Crystal  Case  Theory  Remark  Result
OH-terminated α-cristobalite SiO₂(101) with 4.9 single Si-OH groups per nm²  band of the antisymmetric deformation of CH3 bonded to Al (4 modes per cell) at the reacting site after the step O-SiMe3* + AlMe3 → O-AlMe2* + SiMe4 (earlier: SiMe3(NMe2) binds at O-H and loses NMe2 as HNMe2), 1.6 nm² cell  r2SCAN+rVV10  such values missed their lab check in r2SCAN+rVV10; the product may have lower forms  harmonic wavenumber (intensity-weighted mean) 1462 cm-1; harmonic wavenumber with D in place of H 1056 cm-1
SiH3CH3 adsorbed on Si-terminated CoSi2(111) precovered with 16.1 Si per nm²  1.12 nm² cell  r2SCAN+rVV10//rev-vdW-DF2  the same calculation in rev-vdW-DF2 missed its lab check on clean surfaces  adsorption energy (negative if bound) -0.26 eV; change in adsorption energy from the clean surface (positive if weaker) 0.02 eV
aqueous cleavage of the Si-Sb bond of SiH2(OH)-SbH2 (a cluster model of antimony-doped silicon) by HF2⁻ with NH4⁺  3 further explicit waters, etchant at 1 mol/L, its parts already together, associative path  ωB97M-V/C-PCM//B3LYP-D4  this method missed its lab check; the change with temperature is unreliable  log10 of the Eyring rate per bond in s⁻¹ (80 °C, 1 mol/L of preassociated etchant) 4.0
hydroxylated monoclinic HfO₂(-111) with 2.3 terminal and 2.3 bridging OH/nm²  reaction O-H* + Ta(NMe2)5 → O-Ta(NMe2)4* + HNMe2 (first ligand exchange), 1.31 nm² cell  rev-vdW-DF2//r2SCAN+rVV10  r2SCAN+rVV10 missed its lab check on barriers; a barrierless path may exist; the path ends above the lowest product, and the step's own rise may be far lower  overall barrier (largest rise from any state to a later one, desorption included) 0.74 eV
the reaction Rh(EtCp)(cod)* → Rh(EtCp)* + cod* on Rh(211) precovered with 7.9 O per nm²  1.78 nm² cell, cod: 1,5-cyclooctadiene  rev-vdW-DF2  this method missed its lab check on clean surfaces' barriers; the layer rearranges into a higher form than its reference, and a lower one may exist; the clean surface was searched harder than the layer; DFT didn't follow the whole path; it binds differently on the clean surface; the clean surface's value is doubtful  energy of the transition state less that on the clean surface, both relative to the gas 2.99 eV
amorphous In-Ga oxide (In:Ga = 2:1)  In atom (neighbours O at 2.12, 2.13, 2.20, 2.29, 2.31 and 2.46 Å; nearest metal Ga at 3.15 Å; 2.14 Å from the defect) at an O vacancy (charge +1; the missing O was bonded to 2 In and 1 Ga; nearest metals Ga at 1.8 Å, In at 2.1 Å, In at 2.3 Å, In at 3.2 Å and Ga at 3.3 Å)  DFT-r2SCAN  not checked against measurements; a learned potential made the glass; the structure isn't a minimum in HSE06; it may ionize in a larger cell; this method's Ga and In couplings were 30 to 70% too small in two measured radicals; the isotropic part lacks core polarization; this form is never the stable one in HSE06  isotropic ¹¹⁵In hyperfine coupling 713 MHz; principal ¹¹⁵In hyperfine value (smallest in size) 695 MHz; principal ¹¹⁵In hyperfine value (middle in size) 695 MHz; principal ¹¹⁵In hyperfine value (largest in size) 750 MHz
w-Zn₀.₆₇Mg₀.₃₃O with 8.33% Sc and 4.17% compensating vacancies on the cation sublattice  stress-free, one quasi-random Zn26Mg16Sc4O48 cell  r2SCAN+rVV10  -  volume per cation site 23.43 Å³; c/a ratio 1.504; mean internal parameter u 0.4117
amorphous organosilica (SiCOH) with a quarter of its siloxane linkages replaced by Si-CH₂-Si (represented by Si₃₂C₁₆O₄₈H₃₂)  reaction Si-C + CH3OH → Si-OCH3 + H-C of one molecule with one Si-C bond, at one 1.86 Å bond picked for a low transition state, with the attacked Si bonded to 3 O and 1 C, and the leaving C to 2 H and 2 Si at angles of 108°, 111° and 114° to the bond  r2SCAN on r2SCAN+rVV10 geometries  barely checked against measurements; the glass is a bond-switching model; probably about 0.2 eV too low, to judge by coupled cluster on molecules  transition-state energy (relative to the free gas and the empty glass) 1.77 eV; activation barrier (from the molecule's lowest state beside the bond) 1.93 eV
the reaction Si2H6* → 2 SiH3* on Co/Si-terminated CoSi(100) precovered with 3.4 CH2CHCH2 per nm²  1.17 nm² cell  rev-vdW-DF2  this method missed its lab check on clean surfaces' barriers; the layer rearranges into a higher form than its reference, and a lower one may exist; an adsorbed state may be short-lived; it may split as it lands; only an estimate, as no saddle converged  activation barrier from the adsorbed reactant 0.94 eV
orthorhombic PbZrO₃  substitutional As on the O site (As_O), on the 4e site with 2 Zr + 2 Pb neighbours at a mean 2.33 Å  r2SCAN with HSE06 band edges  an unsure finite-size correction; the host's gap is unsure; this method missed its lab check  transition level above valence band (+7/+5) 1.23 eV; transition level below conduction band (+7/+5) 2.63 eV
amorphous In-Zn-O with In:Zn = 2:1  O atom (bonded to 3 In; 3.43 Å from the defect) at an O vacancy holding one H (charge -1; as H on metal; the missing O was bonded to 2 In and 2 Zn; nearest metals Zn at 1.8 Å, In at 1.8 Å, Zn at 2.3 Å, In at 2.3 Å and Zn at 3.3 Å)  HSE06 on r2SCAN geometries  such values missed their lab check; a learned potential made the glass; the structure isn't a minimum in HSE06; it may ionize in a larger cell; metals trap two of the electrons, and in HSE06 such forms are almost never as stable as charge +1  quadrupole coupling C_Q of ¹⁷O 4.22 MHz
interstitial H in amorphous In-W oxide (In:W = 14:1)  charge -1, as a hydroxyl whose O is bonded to In at 2.18 Å, In at 2.27 Å, with the next O 1.79 Å from H  DFT-r2SCAN  a learned potential made the glass; this method's wavenumbers just missed their lab check  harmonic O-H stretch wavenumber 3237 cm-1; O-H bond length 0.989 Å; Bader charge of H 0.60 e